[DFT-r2SCAN] cubic CaF2, rhodium atom occupying a calcium lattice site (Rh_{Ca}): shortest Rh–F bond length, q = +3 = 2.01 Å, off-center distance of the Rh dopant, charge state +3 = 0.00 Å, shortest Rh–F bond length, q = +2 = 1.99 Å, off-center distance of the Rh dopant, charge state +2 = 0.01 Å, shortest Rh–F bond length, q = +1 = 2.03 Å, off-center distance of the Rh dopant, charge state +1 = 0.00 Å